monolayer of MoS2, then modified (S replaced by Cl: 8.6 per nm²), recoil ejection of MoCl from the surface, kick along the outward normal to the group MoCl as a whole with ligands that it shared with its neighbours, which has 3 Mo-S, 2 Mo-Cl and 2 Cl-Mo bonds to the surface and whose Mo lies 1.97 Å below the highest atom, 1.40 nm² cell at 0 K, one trajectory after a recoil of 12.84 eV, the departing fragment being the kicked atoms with any ligands that hung on them, less any that have broken away / r2SCAN molecular dynamics / force pulling the departing fragment back at t = 13.7 fs 10.00 eV/Å / force pulling the departing fragment back at t = 27.91 fs 6.11 eV/Å / force pulling the departing fragment back at t = 47.71 fs 0.76 eV/Å / force pulling the departing fragment back at t = 68.32 fs 0.87 eV/Å / force pulling the departing fragment back at t = 92.84 fs 1.70 eV/Å / force pulling the departing fragment back at t = 117.77 fs 0.75 eV/Å
amorphous HfO2 with 6.7 OH/nm², band of the O-H stretch of hydrogen-bonded OH bonded to two Hf (the lower in wavenumber of 2 such; one mode per cell) at the reacting site after the step O-HfCl3* + H2O → O-HfCl2(OH)* + HCl (earlier: HfCl4 binds at O-H and loses Cl as HCl), 1.2 nm² supercell / DFT-PBEsol (remark: not checked against measurements; one small patch, and a learned potential made the glass; the product may have lower forms) / IIR per cell (E ⊥ surface) 290 km/mol
bilayer of boron phosphide on MoSSe (Se-Mo-S from the bottom) in AbA Bc stacking, stacking written from the bottom layer up, anion sites capitalized, lattice mismatch fully accommodated by strain / HSE06 on r2SCAN+rVV10 geometries (remark: not checked against measurements) / theoretical band gap 1.27 eV
Ge_2O≡Ge dangling bond near the Ge(001)/GeO2 interface, 0.9 Å into the Ge from interface 1, total charge 0, reaction: Ge-F + H2O → Ge-OH + HF / HISS (remark: one path at one site in one model; more than one step, with one saddle converged; not checked against measurements) / ΔE‡ (forward) 0.90 eV / energy of the transition state relative to the final state 0.77 eV
titanium disilicide [Fddd], random substitution of titanium by zirconium, 19% of Ti sites, equivalent to 6.2 per 100 total lattice sites / LDA on PBEsol geometries / density of states at the Fermi level 0.38 states/(eV atom)
outward diffusion of F at the Cu(110) surface, 1.8 F atoms/nm², from its most stable site 2.15 to 4.3 Å deep to that on the surface / r2SCAN+rVV10 on rescaled rev-vdW-DF2 geometries (remark: not checked against measurements; a whole plane shifted sideways, so it may depend on the slab's size; metastable, as a structure with a displaced host atom lies lower; the saddle leads to a state with a displaced host atom; not the effective barrier, as the route passes a lower minimum that would trap the atom) / ETS − EIS without zero-point energy 0.05 eV
cubic boron arsenide [F-43m], boron-site strontium / G0W0@r2SCAN + r2SCAN relaxation energies (remark: not converged with the cell's size; not checked against measurements) / (+1/0) donor level above the valence band 0.52 eV / (0/−1) acceptor level above the valence band 1.10 eV
Si(110), with one H on each top Si atom, then modified (added HF: 3.2 per nm²), recoil ejection of SiH2F from the surface, kick along the outward normal to the group SiH2F as a whole, which has 1 Si-Si bond to the surface and whose Si lies 0.95 Å below the highest atom, 1.25 nm² cell at 0 K / DFT-r2SCAN (remark: Bader's method divides the host's own bonds unreliably) / initial Bader charge of the Si recoil atom 2.02 e / avg. Bader charge (bonded Si neighbors, pre-kick) 0.65 e
amorphous SiO2 with 1.4 free OH per nm², reaction Si* + 4 CF3COOH(g) → Si vacancy holding 4 H + Si(CF3COO)4(g) at a top Si atom (originally bonded to 4 O), 1.45 nm² cell / HSE06-D3(BJ)//r2SCAN+rVV10 (remark: r2SCAN+rVV10 missed its lab check on which materials etch; a state may be metastable; another Si also takes a fifth neighbour, which the equation doesn't show; one patch of a glass that a learned potential made; the site is in a strained three-membered ring; the surface is metastable, as it has a lower form) / energy of the overall reaction per atom removed -1.32 eV
MgO [Fm-3m], B on Mg's site next to a vacancy of O, charge 0, spin 1/2, about Cs symmetry / DFT-HSE06 / summed spin population Σρ(B) 0.50 electrons / summed spin population Σρ(Mg) 0.27 electrons / summed spin population Σρ(O) 0.23 electrons
the gas-phase oxidative addition Ir(EtCp)(CO) + SiH4 → IrH(EtCp)(SiH3)(CO) / ωB97X-D3(BJ) / Hirshfeld (stockholder) charge of iridium in the product 0.05 e
B1 BaO with 4 substitutional Ca on the Ba sublattice per 16-formula-unit supercell, single stress-free SQS cell, P1, axes apc ≤ bpc ≤ cpc / DFT-PBEsol (remark: not checked against measurements; includes local shifts around the defects) / mean polar off-centring of barium along the a axis 0.036 angstrom / avg. Ba polar shift ∥ b 0.048 angstrom / c component of the average Ba polar displacement 0.160 angstrom